- ScGaSi2O7 (space group C2): HSE (remark: doubtful: the cell and its end members may not have kept one structure) mixing enthalpy with respect to C2/m Sc2Si2O7 and C2/m Ga2Si2O7 7.268 meV per atom